Simulation summary

Formula; Symmetry; Functional; Average volume per atom [Å^3/atom]
rhombohedral Pr2NiCoO6; R-3, no. 148; r²SCAN+U; 11.3
tetragonal LaPt2Ag2; I4/mmm, no. 139; DFT-r2SCAN; 20.9
monoclinic Ba6Ge2Br3Cl; C2/m, no. 12; r²SCAN+rVV10; 38.1
BaSrYWO6; P2; r²SCAN+U; 14.5
Hf2Zr3Si4; P21/c; DFT-r2SCAN; 18.2
cubic LiIn3Cl6; Fm-3m, no. 225; r²SCAN+rVV10; 24.9
cubic Ba3GeO; Pm-3m, no. 221; r²SCAN+rVV10; 30.5
orthorhombic K2CdF4; Pbam, no. 55; DFT-r2SCAN; 17.2
WCoNi4; C2/m; DFT-r2SCAN; 11.3
hexagonal La3AuAl3Sn2; P-62m, no. 189; DFT-r2SCAN; 25.5
monoclinic CaLaIrGe2; C2/m, no. 12; DFT-r2SCAN; 22.8
orthorhombic ScMn2GeC; Cmcm, no. 63; DFT-r2SCAN; 13.8
orthorhombic Fe3Ru; Pmmn, no. 59; DFT-r2SCAN; 12.5
PuSb4O12; Im-3; DFT-r2SCAN; 12.9
orthorhombic YCuSn; Pnma, no. 62; DFT-r2SCAN; 21.4
cubic Cs2SnVBr6; Fm-3m, no. 225; r²SCAN+U+rVV10; 34.1